Ca$_2$Pt$_3$Ga$_5$ (Ibam) by DFT (r2SCAN) => resistivity × MFP, worst axis 39.5 ×10⁻¹⁶ Ω m²
Ba2Pd6Sb (C2/m) by DFT (r2SCAN) => resistivity × MFP, worst axis 27.1 ×10⁻¹⁶ Ω m²
PdPt14Ga (Amm2) by DFT (r2SCAN) => resistivity × MFP, worst axis 16.3 ×10⁻¹⁶ Ω m²
Hf3CuN (Cmcm) by DFT (r2SCAN) => resistivity × MFP, worst axis 22.6 ×10⁻¹⁶ Ω m²